Simulation summary

surface reaction CH3Cl(ads) → CH3(ads) + Cl(ads) on C49-TiSi2(021) with Si termination (lattice parameters a < c < b) by RPBE//rev-vdW-DF2 (remark: not checked against measurements) => reaction energy (each species adsorbed separately) -1.84 eV
reaction Mo(cyclo[CCHCHCHCHCH])(C6H6)* → Mo(C6H6)* + cyclo[CCHCHCHCHCH]* on Si-terminated hexagonal MoSi2(10-11) by optB88-vdW//rev-vdW-DF2 (remark: this method puts whole depositions too far uphill) => reaction energy (each species adsorbed separately) -0.76 eV
the reaction Mo(NH2)F* + H* → Mo(NH2)* + HF* on Mo/N-terminated β-Mo2N(001) by RPBE//rev-vdW-DF2 (remark: this method puts whole depositions too far uphill) => reaction energy (each species adsorbed separately) 2.14 eV
bare Cu(111), reaction Ru(dmbd)(CO)3 → Ru(dmbd)(CO)2* + CO* (Ru(dmbd)(CO)3 = tricarbonyl(2,3-dimethylbutadiene)ruthenium) at a full inhibitor layer of butylphosphonic acid (bound by BuPO3H2 → PC4H10O3* + ½ H2; 5.4 per nm²), less one molecule per cell,, 1.48 nm² cell by r2SCAN+rVV10 (remark: not checked against measurements; the inhibitors move aside, over an unknown barrier; the reference layer relaxed to a lower form) => reaction energy (from the separated reactants to the adsorbed products) 1.25 eV
the reaction SiHI2* → SiHI* + I* on Ni-terminated δ-Ni2Si(100) (axes b < a < c) by rev-vdW-DF2 (remark: not checked against measurements) => reaction energy (each species adsorbed separately) -0.53 eV
the reaction SiSiSi* → Si2* + Si* on Ru(0001) by rev-vdW-DF2 (remark: not checked against measurements; an adsorbate's atoms are at most weakly bonded to each other) => reaction energy (each species adsorbed separately) -0.05 eV
the reaction CHNH* → CH* + NH* on Si-terminated Mo5Si3(110) by optB88-vdW//rev-vdW-DF2 (remark: not checked against measurements) => reaction energy (each species adsorbed separately) -0.85 eV
borophosphosilicate glass with three B and two P to 14 Si (modelled as Si28B6P4O75), reaction P=O + H2O → P(OH)-OH of one molecule with one P=O bond, mean over 3 typical bonds by r2SCAN+rVV10 (remark: this method missed its lab check on reaction energies; the glass is a bond-switching model) => reaction energy (from the free gas and the empty glass, negative if favourable) -0.08 eV
scission of surface-bound HCOOH into surface-bound HCO and OH on Mo(110) predosed with O to 10.7 atoms/nm², supercell area of 1.12 nm² by optB88-vdW//rev-vdW-DF2 (remark: not checked against measurements; the layer rearranges into a lower form than its reference; the layer has a lower arrangement that the search missed) => reaction energy (each species adsorbed separately) -1.40 eV
surface reaction H2O* + Cl* ⟶ HCl* + OH* on the Al/Co-terminated CoAl(110) slab by r2SCAN+rVV10//rev-vdW-DF2 (remark: not checked against measurements; the slab's lower magnetic state isn't used) => reaction energy (each species adsorbed separately) 0.86 eV
bare W(110), reaction Hf(NMe2)4 → C8H23HfN4* + H* (by C-H scission; Hf(NMe2)4 = tetrakis(dimethylamido)hafnium) at a full inhibitor layer of hexafluoroacetylacetone (enol) (bound by Hhfac → C5HO2F6* + ½ H2; 2.0 per nm²), 1.48 nm² cell by r2SCAN+rVV10 (remark: not checked against measurements; a product has no bond to the surface, and might desorb; the inhibitors move aside, over an unknown barrier) => reaction energy (from the separated reactants to the adsorbed products) -1.47 eV
F-terminated β-Ga2O3(010) (11.6 F/nm²), ligand transfer F* + Al(CH3)3 → CH3* + AlF(CH3)2, which hands CH3 to a top Ga atom (originally bonded to 3 F and 2 O; already with 2 CH3 in place of as many F; already 2.8 Å from its original site), 1.37 nm² supercell by rev-vdW-DF2//r2SCAN+rVV10 (remark: not checked against measurements; a surface atom is also pulled from its site; other bonds change too; the surface is metastable, as it has a lower form) => reaction energy (from the separated reactants to the separated products) -0.35 eV, desorption energy of the gaseous product 0.90 eV
the reaction Ir(CH2CHCH2)* + O* → Ir(CH2CHCH)* + OH* on Ir(111) by RPBE//rev-vdW-DF2 (remark: this method puts whole depositions too far uphill) => reaction energy (each species adsorbed separately) 0.79 eV
a-TiO2 with an OH site density of 4.1 sites/nm², reaction O-[C3H9Si]* + MoCl5 → O-MoCl4* + [C3H9Si]Cl at a full inhibitor layer of (dimethylamino)trimethylsilane (bound by SiMe3(NMe2) + H* → SiC3H9* + C2H7N; 3.4 per nm²), surface cell area 1.46 nm² by r2SCAN+rVV10 (remark: not checked against measurements; a surface atom is drawn up, over an unknown barrier; one patch of a glass that a learned potential made; other bonds change too) => reaction energy (from the separated reactants to the adsorbed products) -0.43 eV, reaction energy (from the separated reactants to the separated products) -0.49 eV
Pt(111) with a terrace Br coverage of 0.9 nm⁻², etch step *Pt + *Br → PtBr(g) (the Pt is an adatom, and takes Br from the terrace), 1.07 nm² supercell by rev-vdW-DF2//r2SCAN+rVV10 (remark: not checked against measurements; another form of the site takes a further ligand with no barrier; its electronic state is in doubt; the open-shell product is less sure) => reaction energy (to the separated products) 3.87 eV
elementary step SiH2Cl* + * → SiH2* + Cl* on Rh(211) by RPBE//rev-vdW-DF2 (remark: not checked against measurements; a bond is so stretched that an adsorbate may be little more than its pieces) => reaction energy (each species adsorbed separately) -0.50 eV
amorphous SiO2 surface bearing 4.1 OH groups per nm², reaction O-H* + O-GaEt2* → (O)2GaEt* + C2H6 (later ligand exchange; following O-H* + GaEt3 → O-GaEt2* + C2H6; the grafted Ga is bonded to one O and one OH of the surface), 1.45 nm² supercell by RPBE//r2SCAN+rVV10 (remark: not checked against measurements; one patch of a glass that a learned potential made) => reaction energy (to the separated products) -0.73 eV, reaction energy (to the adsorbed products, before desorption) -0.61 eV, desorption energy of the gaseous product -0.12 eV
the reaction SiBr2I* → SiBrI* + Br* on Si-terminated TaSi2(10-12) by r2SCAN+rVV10//rev-vdW-DF2 (remark: not checked against measurements) => reaction energy (each species adsorbed separately) -0.38 eV
elementary step chain-C6* → CCCC* + C2* on RuAl(100) (Al termination), chain-C6: a chain of bare carbon atoms by rev-vdW-DF2 (remark: not checked against measurements) => reaction energy (each species adsorbed separately) 0.23 eV
reaction TaCpN(CO)* → TaCpN* + CO* on N-terminated ε-TaN(10-11) by RPBE//rev-vdW-DF2 (remark: this method puts whole depositions too far uphill) => reaction energy (each species adsorbed separately) 0.26 eV
amorphous HfO2 with 6.7 OH per nm², reaction C5H13O3Si* + H2 → C5H14O3Si + H* at a full inhibitor layer of trimethoxy(propyl)silane (bound by Si(nPr)(OMe)3 + H* → SiC5H13O2* + CH4O; 2.5 per nm²), 1.19 nm² cell by ωB97M-V//r2SCAN+rVV10 (remark: r2SCAN+rVV10 missed its lab check on layers' densities and losses; one patch of a glass that a learned potential made; the reference surface relaxed to a lower form) => reaction energy (from the separated reactants to the adsorbed products) 1.64 eV, reaction energy (from the separated reactants to the separated products) 2.76 eV, desorption energy of the gaseous product 1.12 eV
vitreous MgSiO3, reaction Si-O + NH3 → Si-NH2 + H-O of one molecule with one Si-O bond, averaged over 3 representative bonds by rev-vdW-DF2 on r2SCAN+rVV10 geometries (remark: the same calculation in r2SCAN+rVV10 missed its lab check on reaction energies; a learned potential made the glass; the search is unsure in glasses with a metal; at some sites the attacked bond doesn't fully break; includes a settling of the glass itself; at some sites it includes a settling of the glass itself) => reaction energy (from the free gas and the empty glass, negative if favourable) 1.77 eV
AlH(CH3)2* → Al(CH3)2* + H* on Al-terminated θ-CuAl2(001) with 21.9 Cu/nm² preadsorbed, supercell area of 1.46 nm² by optB88-vdW//rev-vdW-DF2 (remark: this method puts whole depositions too far uphill; the surface itself rearranges; the layer rearranges into a lower form than its reference; it may split as it lands; an adsorbed state may be short-lived; the layer has a lower arrangement that the search missed; the layer is metastable; the products may have a lower form, or attract) => reaction energy (each species adsorbed separately) 1.19 eV
reaction AlH2(Cp)* → AlH2* + (Cp)* on Al-terminated Al3Ta(110) by r2SCAN+rVV10//rev-vdW-DF2 (remark: this method puts whole depositions too far uphill) => reaction energy (each species adsorbed separately) 0.83 eV